DFT results

Formula, Symmetry, System, Method, Result
(11-21)-oriented InRhU surface, "P-62m, No. 189", "RhIn-terminated, with U beneath and, on the other side, terminated by 2 Rh, with 2 U beneath", r2SCAN, surface energy γ̄ (mean of top and bottom surfaces) 1.14 J/m^2; mean tensile surface stress averaged over in-plane directions 1.0 N/m
NiPt3, Cmmm, "(110) surface, ending in NiPt over 2 Pt", r2SCAN, work function Φ 5.25 eV
Ti0.5V0.5B2, "P6/mmm, No. 191", random solid solution, r2SCAN, mean nearest-neighbour V–B distance 2.32 Å; mean nearest-neighbour Ti–B distance 2.34 Å
sodalite-type Mg4P6N12S, -, "nitrogen interstitial, optimal growth conditions for forming the defect", r²SCAN with HSE06 band edges, energy of formation for net charge +1 with the electron chemical potential at the VBM 2.68 eV; energy of formation for net charge 0 with the electron chemical potential at the VBM 4.45 eV; energy of formation for net charge -1 with the electron chemical potential at the VBM 7.87 eV; energy of formation for net charge -2 with the electron chemical potential at the VBM 13.86 eV; energy of formation for net charge -3 with the electron chemical potential at the VBM 18.41 eV